First-principles data

1. ZrSnS$_{3}$Se [Pmn2$_{1}$, No. 31]: HISS+SOC calculated bandgap 1.12 eV
2. CaLaNiCu [Amm2, No. 38]: PET-OMat-S (machine-learned potential) formation energy per atom -0.22 eV per atom
3. Rh$_{8}$CoNi [P2/m, No. 10]: r2SCAN (remark: doubtful) highest phonon frequency at q = 0 for the cell used in the calculation 266.1 cm^-1, alloy formation enthalpy from the R$\bar{3}$m parent compounds Rh$_{4}$Co and Rh$_{4}$Ni -4.030 meV atom⁻¹
4. Zr$_{3}$Ti$_{4}$N$_{7}$ [R$\bar{3}$m, No. 166]: MACE-MPA-0 (machine-learned potential) modulus of rigidity (Hill average) 137.0 GPa, modulus of elasticity (Hill average) 348.9 GPa, elastic stiffness constant C$_{11}$ 431.0 GPa, elastic stiffness constant C$_{12}$ 157.1 GPa, elastic stiffness constant C$_{13}$ 180.4 GPa, elastic stiffness constant C$_{33}$ 413.3 GPa
5. stannite Cu$_{2}$CdSiTe$_{4}$, (100) slab, 12.2 Å slab: LDA E$_{vac}$ − E$_{VBM}$ 5.26 eV
6. Al$_{8}$P$_{5}$Bi$_{3}$ [Pm, No. 6]: GW (G0W0@r²SCAN) calculated bandgap 0.62 eV
7. ScV$_{3}$Ru$_{4}$ [P4/mmm, No. 123]: r²SCAN+rVV10 calculated bandgap 0.00 eV
8. ilmenite-type MgGeO$_{3}$, S substitutional on O, 1-in-24 replacement: HSE06 unit-cell parameter a 5.001 Å, c lattice constant 13.97 Å, average distance from the dopant site to its 4 nearest neighbors 2.253 Å, change in average atomic volume 3.918 %
9. In$_{5}$Sn$_{6}$ [C2/m, No. 12], (110) slab, 10.8 Å slab: PBEsol average nearest-neighbour interatomic distance 3.010 Å, slab thickness d between the centres of the outermost atoms 8.778 Å, shortest interatomic distance 2.921 Å
10. Sr$_{3}$SSe$_{2}$ [Immm, No. 71], (010) slab, 9.2 Å slab: HSE06 average nearest-neighbour interatomic distance 3.053 Å, slab thickness d between the centres of the outermost atoms 6.287 Å, shortest interatomic distance 2.998 Å
11. Ag$_{3}$Cu$_{2}$ [R$\bar{3}$m, No. 166], Fe substitutional on Cu (next to 3 Ag and 9 Cu), 1-in-16 replacement: r2SCAN density of states within about 0.4 eV of the Fermi energy 0.308 states/eV per atom, spin polarisation near the Fermi level -10.32 %, total spin magnetic moment of the cell 2.881 μ_B, largest single-site spin moment (m$_{max}$) 3.086 μ_B
12. Ni$_{2}$AuIn$_{2}$ [P3m1, No. 156]: v2-sregTM density of states within about 0.4 eV of the Fermi energy 0.564 states/eV per atom
13. rock-salt GaP [Fm$\bar{3}$m, No. 225], neutral P antisite on the Ga site, 32-atom supercell, Ga-rich conditions: r2SCAN formation energy 0.51 eV
14. PtAuSn$_{4}$ [P4/mmm, No. 123], (101) slab, 11.4 Å slab: N12 (remark: doubtful) density of states within about 0.2 eV of the Fermi energy 0.470 states/eV per atom
15. AlPSSe3 [P1], Sb substituting for S, 1 in 8: r2SCAN total spin magnetic moment of the cell 1 μ_B, largest single-site spin moment (m$_{max}$) 0.311 μ_B
16. SnSbAs$_{2}$ [R3m, No. 160], Bi substitutional on Sn, 1-in-7 replacement: HSE06 density of states within about 0.4 eV of the Fermi energy 0.339 states/eV per atom